Computed values

formula & symmetry & system & method & result \\
\hline
AsTe & Fm-3m & - & HISS & theoretical energy band gap 0.00 eV \\
La$_2$C$_2$O(010) surface & C2/c, monoclinic & slab thickness = 6.4 Å & DFT-PBEsol & nearest-neighbor distance averaged over all atoms 1.945 Å; slab thickness d between the centres of the outermost atoms 4.385 Å; min. internuclear distance 1.290 Å \\